Calculated properties

formula; space group; functional; resistivity times mean free path, ρλ (in the basal plane) [10⁻¹⁶ Ω m²]; resistivity times mean free path, ρλ (along c) [10⁻¹⁶ Ω m²]; Poisson's ratio (Hill average); longitudinal speed of sound in a polycrystal [km/s]; transverse speed of sound in a polycrystal [km/s]; elastic Debye temperature [K]
RhRuSrAs2; I-4m2, No. 119; PBEsol; 19.24; 19.90; 0.296; 4.350; 2.341; 289.8
ZnYSr; P4/nmm, No. 129; PBEsol; 20.13; 39.46; 0.298; 3.400; 1.824; 193.1